According to r2SCAN+rVV10, TmPaSe4 (space group C2/m) has a mean electron effective mass of 7.00 m_e. At the r2SCAN+rVV10 level, Al2Se3 (dialuminum triselenide) (space group Cc) shows a mean electron effective mass of 0.40 m_e.